Task: estimate the PBE0-D3(BJ)//ωB97X-D3(BJ) result for the gas-phase dissociative ionization e⁻ + GaMe2(SiCl3) → GaMe2⁺ + SiCl3 + 2 e⁻ (remark: not checked against measurements).
Answer: thermochemical threshold E$_{th}$(0 K) 8.95 eV

Q: What does PBE0-D3(BJ)//ωB97X-D3(BJ) give for the gas-phase dissociative electron attachment e⁻ + MePO3H2 → CH3P(O)OH + OH⁻ (parent molecule: methylphosphonic acid) (remark: not checked against measurements)?
A: The thermochemical threshold E$_{th}$(0 K) is 3.35 eV.